V2AlZn2 in P1 by HISS (remark: doubtful: the cell and its end members may not have kept one structure) -> E_mix (ref. V2Al3 and V2Zn3, both C2/m) 79.16 meV per atom